Calculated properties

[r2SCAN+rVV10] rutile-type TiO2(110) slab with 2.6 HBr per nm² adsorbed on its originally bare surface, in-plane supercell area: 1.15 nm2 (remark: sensitive to the slab's thickness): mean atoms-in-molecules (AIM) charge by Bader partitioning for added H with O coordination number 1 = 0.62 e, average H–O distance for added H with 1 bonded O neighbours = 0.975 angstrom
[r2SCAN+rVV10] clean (10-10) surface of AlN following HBr adsorption to a coverage of 3.2 molecules/nm², in-plane supercell area: 0.93 nm2: mean atoms-in-molecules (AIM) charge by Bader partitioning for added H with N coordination number 1 = 0.39 e, average H–N distance for added H with 1 bonded N neighbours = 1.024 angstrom
[r2SCAN+rVV10] monolayer MoS2, after adsorbing 11.5 H per nm², 1.40 nm² cell (remark: a rebuilt layer, which a real surface needn't reach): mean atoms-in-molecules (AIM) charge by Bader partitioning for added H with S coordination number 1 = 0.05 e, average H–S distance for added H with 1 bonded S neighbours = 1.392 angstrom
[r2SCAN+rVV10] initially bare Al(111), after adsorbing 1.2 Br per nm², 0.83 nm² cell: mean atoms-in-molecules (AIM) charge by Bader partitioning for added Br with Al coordination number 1 = -0.79 e, average Br–Al distance for added Br with 1 bonded Al neighbours = 2.367 angstrom
[r2SCAN+rVV10] Br-covered TiN(100) at a coverage of 16.8 Br atoms/nm², starting from the clean surface, in-plane supercell area: 0.71 nm2 (remark: a rebuilt layer, which a real surface needn't reach; the slab may be too thin): mean atoms-in-molecules (AIM) charge by Bader partitioning for added Br with Ti coordination number 2 = -0.54 e, average Br–Ti distance for added Br with 2 bonded Ti neighbours = 2.617 angstrom
[r2SCAN+rVV10] (10-10) surface of wurtzite ZnO with 6.0 HF per nm² adsorbed on the bare surface, in-plane supercell area: 1.34 nm2 (remark: a rebuilt layer, which a real surface needn't reach): mean atoms-in-molecules (AIM) charge by Bader partitioning for added H with O coordination number 1 = 0.65 e, average H–O distance for added H with 1 bonded O neighbours = 0.984 angstrom
[r2SCAN+rVV10] initially bare α-Al2O3(0001), after adsorbing 2.9 HF per nm², 1.37 nm² cell: mean atoms-in-molecules (AIM) charge by Bader partitioning for added H with O coordination number 1 = 0.64 e, average H–O distance for added H with 1 bonded O neighbours = 0.970 angstrom
[r2SCAN+rVV10] Si(100)(2×1)-H (one H atop each dimer atom) with 5.1 I per nm² substituted for H, in-plane supercell area: 1.18 nm2: mean atoms-in-molecules (AIM) charge by Bader partitioning for added I with Si coordination number 1 = -0.53 e, average I–Si distance for added I with 1 bonded Si neighbours = 2.458 angstrom
[r2SCAN+rVV10] fluorinated monoclinic HfO2(001), with 7.6 bridging F per nm², after adsorbing 5.7 HF per nm², in-plane supercell area: 1.05 nm2 (remark: a rebuilt layer, which a real surface needn't reach; the starting surface has a lower form): mean atoms-in-molecules (AIM) charge by Bader partitioning for added H with O coordination number 1 = 0.65 e, average H–O distance for added H with 1 bonded O neighbours = 0.972 angstrom
[r2SCAN+rVV10] 4H-SiC(0001), with one OH on each top Si atom, after replacing 3.1 OH per nm² by F, 0.98 nm² cell (remark: on the hexagonally stacked one of this polytype's two terraces; the starting surface has a lower form): mean atoms-in-molecules (AIM) charge by Bader partitioning for added F with Si coordination number 1 = -0.87 e, average F–Si distance for added F with 1 bonded Si neighbours = 1.598 angstrom
[r2SCAN+rVV10] S-covered RuAl(110) at a coverage of 8.0 S atoms/nm², starting from the clean surface, in-plane supercell area: 1.00 nm2 (remark: r2SCAN+rVV10's magnetism here may be an artefact): mean Bader charge (added S bonded to 1 Al and 2 Ru) = -0.72 e, mean S-Ru bond length (added S bonded to 1 Al and 2 Ru) = 2.316 Å, mean S-Al bond length (added S bonded to 1 Al and 2 Ru) = 2.347 Å
[r2SCAN+rVV10] F-covered InP(110) at a coverage of 2.7 F atoms/nm², starting from the clean surface, in-plane supercell area: 1.47 nm2 (remark: a rebuilt layer, which a real surface needn't reach): mean atoms-in-molecules (AIM) charge by Bader partitioning for added F with P coordination number 1 = -0.83 e, average F–P distance for added F with 1 bonded P neighbours = 1.591 angstrom
[r2SCAN+rVV10] α-quartz SiO2(0001) with 9.7 geminal silanols per nm², after adsorbing 4.2 HF per nm², 1.44 nm² cell (remark: a rebuilt layer, which a real surface needn't reach): mean atoms-in-molecules (AIM) charge by Bader partitioning for added H with O coordination number 1 = 0.61 e, average H–O distance for added H with 1 bonded O neighbours = 0.969 angstrom
[r2SCAN+rVV10] initially bare C-type (bixbyite) In2O3(111) after HF adsorption to a surface coverage of 10.1 per square nanometer, in-plane supercell area: 1.78 nm2 (remark: a rebuilt layer, which a real surface needn't reach): mean atoms-in-molecules (AIM) charge by Bader partitioning for added F with In coordination number 1 = -0.77 e, average F–In distance for added F with 1 bonded In neighbours = 2.047 angstrom
[r2SCAN+rVV10] a rearranged form of bare β-Ga2O3(010), after adsorbing 5.1 HCl per nm², 1.37 nm² cell (remark: a rebuilt layer, which a real surface needn't reach): mean atoms-in-molecules (AIM) charge by Bader partitioning for added Cl with Ga coordination number 1 = -0.62 e, average Cl–Ga distance for added Cl with 1 bonded Ga neighbours = 2.197 angstrom
[r2SCAN+rVV10] Cl-covered GaAs(110) at a coverage of 5.9 Cl atoms/nm², starting from the clean surface, in-plane supercell area: 1.35 nm2 (remark: a rebuilt layer, which a real surface needn't reach): mean atoms-in-molecules (AIM) charge by Bader partitioning for added Cl with Ga coordination number 2 = -0.60 e, average Cl–Ga distance for added Cl with 2 bonded Ga neighbours = 2.374 angstrom
[r2SCAN+rVV10] bare TaN(100) in the cubic structure following chlorine adsorption, 5.2 × 10¹⁴ cm⁻² Cl added, in-plane supercell area: 0.77 nm2 (remark: r2SCAN+rVV10's magnetism here may be an artefact; the starting surface has a lower form): mean atoms-in-molecules (AIM) charge by Bader partitioning for added Cl with Ta coordination number 1 = -0.60 e, average Cl–Ta distance for added Cl with 1 bonded Ta neighbours = 2.349 angstrom
[r2SCAN+rVV10] a rearranged form of bare β-Si3N4(0001), after replacing 1.3 N per nm² by 3 Cl each, 1.50 nm² cell (remark: a rebuilt layer, which a real surface needn't reach): mean atoms-in-molecules (AIM) charge by Bader partitioning for added Cl with Si coordination number 1 = -0.78 e, average Cl–Si distance for added Cl with 1 bonded Si neighbours = 2.029 angstrom
[r2SCAN+rVV10] a-InGaZnO4 with surface OH (rearranged structure) after OH → F exchange at 1.7 sites/nm², in-plane supercell area: 1.16 nm2 (remark: one patch of a glass that a learned potential made): mean atoms-in-molecules (AIM) charge by Bader partitioning for added F with Ga coordination number 1 = -0.76 e, average F–Ga distance for added F with 1 bonded Ga neighbours = 1.771 angstrom
[r2SCAN+rVV10] Br/Cu(111) with 1.5 Br atoms nm⁻² adsorbed on the originally clean surface, in-plane supercell area: 0.66 nm2: mean QTAIM charge of added bromine bonded to 3 neighbouring Cu in an fcc hollow = -0.45 e, average d(Br–Cu) (added Br at fcc site, bound to 3 Cu) = 2.490 angstrom
[r2SCAN+rVV10] initially bare MgO(100), after adsorbing 0.7 HCl per nm², 1.41 nm² cell: mean atoms-in-molecules (AIM) charge by Bader partitioning for added Cl with Mg coordination number 1 = -0.83 e, average Cl–Mg distance for added Cl with 1 bonded Mg neighbours = 2.480 angstrom
[r2SCAN+rVV10] N/Ir(111) with 3.9 N atoms nm⁻² adsorbed on the originally clean surface, in-plane supercell area: 0.76 nm2: mean Bader charge (added N bonded to 3 Ir, in an hcp hollow) = -0.77 e, mean N-Ir bond length (added N bonded to 3 Ir, in an hcp hollow) = 1.944 Å
[r2SCAN+rVV10] H/Mo(110) with 14.3 H atoms nm⁻² adsorbed on the originally clean surface, in-plane supercell area: 0.84 nm2: mean atoms-in-molecules (AIM) charge by Bader partitioning for added H with Mo coordination number 3 = -0.47 e, average H–Mo distance for added H with 3 bonded Mo neighbours = 1.976 angstrom
[r2SCAN+rVV10] F-substituted GaN(0001) (2.9 OH replaced per nm², top Ga initially 75% OH-capped and 25% H2O-capped), in-plane supercell area: 1.05 nm2 (remark: the polar slab has an unscreened field; the starting surface has a lower form): mean atoms-in-molecules (AIM) charge by Bader partitioning for added F with Ga coordination number 1 = -0.77 e, average F–Ga distance for added F with 1 bonded Ga neighbours = 1.793 angstrom
[r2SCAN+rVV10] O/Ru(0001) with 23.8 O atoms nm⁻² adsorbed on the originally clean surface, in-plane supercell area: 0.76 nm2 (remark: a rebuilt layer, which a real surface needn't reach; r2SCAN+rVV10's magnetism here may be an artefact): mean QTAIM charge of added oxygen bonded to 3 neighbouring Ru, with at least one such neighbour more than 0.6 Å above it = -0.90 e, average d(O–Ru) (added O bound to 3 Ru, one or more of which sit over 0.6 Å above it) = 1.956 angstrom
[r2SCAN+rVV10] clean p(2×2)-reconstructed Ge(100) surface with asymmetric (buckled) dimers after uptake of 7.8 H atoms/nm², in-plane supercell area: 1.28 nm2 (remark: a rebuilt layer, which a real surface needn't reach): mean atoms-in-molecules (AIM) charge by Bader partitioning for added H with Ge coordination number 1 = -0.31 e, average H–Ge distance for added H with 1 bonded Ge neighbours = 1.537 angstrom